First-principles data

We ran HSE on a •C≡Si3 center with Br added close to the SiO2/4H-SiC{0001} interface (at a depth of 1.0 Å in 4H-SiC, measured from interface 2 between its C face (000-1) and SiO2) (remark: one site in one model; shallow levels aren't counted; a lower structure may be missing) and found that its stable charge state q for all Fermi levels in the 4H-SiC gap is 0.00 e.